At the RPBE on r²SCAN geometries level, dissolved La in MoSi2 in I4/mmm (rich limits set by the pure elements or spontaneous vacancies, ignoring other compounds) (remark: the same calculation in r2SCAN missed its lab check; may not be converged with the cell's size; this route is in doubt) shows an activation energy for Si-vacancy-mediated diffusion at equilibrium under Mo-rich conditions, referenced to the most stable site of 1.02 eV and an activation energy for Si-vacancy-mediated diffusion at equilibrium under Si-rich conditions, referenced to the most stable site of 1.71 eV.

At the optB86b-vdW on r²SCAN geometries level, La impurity in zirconium silicide (ZrSi2) in Cmcm (rich limits set by the pure elements or spontaneous vacancies, ignoring other compounds) (remark: the same calculation in r2SCAN missed its lab check) shows an activation energy for Si-vacancy-mediated diffusion at equilibrium under Zr-rich conditions, referenced to the most stable site of 0.28 eV and an activation energy for Si-vacancy-mediated diffusion at equilibrium under Si-rich conditions, referenced to the most stable site of 4.30 eV.

According to PBEsol on r²SCAN geometries, Ge impurity in titanium silicide (TiSi) in Pnma (rich limits set by the pure elements or spontaneous vacancies, ignoring other compounds) (remark: the same calculation in r2SCAN missed its lab check) has an activation energy for Si-vacancy-mediated diffusion at equilibrium under Ti-rich conditions, referenced to the most stable site of 4.14 eV and an activation energy for Si-vacancy-mediated diffusion at equilibrium under Si-rich conditions, referenced to the most stable site of 5.85 eV.

According to optB86b-vdW on r²SCAN geometries, Be impurity in iridium silicide (IrSi) in Pnma (rich limits set by the pure elements or spontaneous vacancies, ignoring other compounds) (remark: the same calculation in r2SCAN missed its lab check) has an activation energy for Si-vacancy-mediated diffusion at equilibrium under Ir-rich conditions, referenced to the most stable site of 2.86 eV and an activation energy for Si-vacancy-mediated diffusion at equilibrium under Si-rich conditions, referenced to the most stable site of 5.71 eV.

According to DFT-r2SCAN, dissolved Sb in TiSi2 in Fddd (rich limits set by the pure elements or spontaneous vacancies, ignoring other compounds) (remark: this method missed its lab check) has an activation energy for Si-vacancy-mediated diffusion at equilibrium under Ti-rich conditions, referenced to the most stable site of 2.10 eV and an activation energy for Si-vacancy-mediated diffusion at equilibrium under Si-rich conditions, referenced to the most stable site of 2.89 eV.

At the optB86b-vdW on r²SCAN geometries level, Be impurity in ruthenium silicide (RuSi) in Pm-3m (rich limits set by the pure elements or spontaneous vacancies, ignoring other compounds) (remark: the same calculation in r2SCAN missed its lab check; may not be converged with the cell's size; this route is in doubt) shows an activation energy for Si-vacancy-mediated diffusion at equilibrium under Ru-rich conditions, referenced to the most stable site of 2.11 eV and an activation energy for Si-vacancy-mediated diffusion at equilibrium under Si-rich conditions, referenced to the most stable site of 2.71 eV.

According to RPBE on r²SCAN geometries, dissolved La in RhSi in Pnma (rich limits set by the pure elements or spontaneous vacancies, ignoring other compounds) (remark: the same calculation in r2SCAN missed its lab check; may not be converged with the cell's size; this route is in doubt) has an activation energy for Si-vacancy-mediated diffusion at equilibrium under Rh-rich conditions, referenced to the most stable site of 1.33 eV and an activation energy for Si-vacancy-mediated diffusion at equilibrium under Si-rich conditions, referenced to the most stable site of 4.10 eV.

According to optB86b-vdW on r²SCAN geometries, Rh impurity in nickel silicide (NiSi2) in Fm-3m (rich limits set by the pure elements or spontaneous vacancies, ignoring other compounds) (remark: the same calculation in r2SCAN missed its lab check; may not be converged with the cell's size; this route is in doubt) has an activation energy for Si-vacancy-mediated diffusion at equilibrium under Ni-rich conditions, referenced to the most stable site of 1.79 eV and an activation energy for Si-vacancy-mediated diffusion at equilibrium under Si-rich conditions, referenced to the most stable site of 2.93 eV.